Calculated properties

formula; case; method; remark; base-10 logarithm of the equilibrium fractional coverage of the intact adsorbate at 250 °C, without reactions
AlN(0001) surface terminated by NH2 on three quarters of the top Al and by NH3 on the remaining quarter; (cyclopentadienyl)trimethoxohafnium adsorbed, supercell area 1.00 nm², p_gas = 10 Pa; transition-state theory on ωB97M-V//r²SCAN+rVV10; "not checked against measurements; the polar slab has an unscreened field"; -9.0